Simulation summary

We ran DFT-HSE06 on N_O near the a-Al₂O₃/a-InGa₃Zn₂O₈ interface (3-coordinated site (all Al) in amorphous Al₂O₃, 0.7 Å away from interface 1) (remark: one site in one model; a metastable level; a lower electronic state wasn't relaxed; includes a wider rearrangement of the stack; not converged with the cell's size; an unsure charge correction; its depth differs with its charge; this method missed its lab check) and found that its defect level (+4/+3) above EV of a-InGa₃Zn₂O₈ is 2.60 eV, its conduction band minimum of amorphous InGa₃Zn₂O₈ minus the (+4/+3) charge transition level is 0.26 eV, its defect level (+4/+3) above EV of a-Al₂O₃ is 2.33 eV and its conduction band minimum of amorphous Al₂O₃ minus the (+4/+3) charge transition level is 3.11 eV.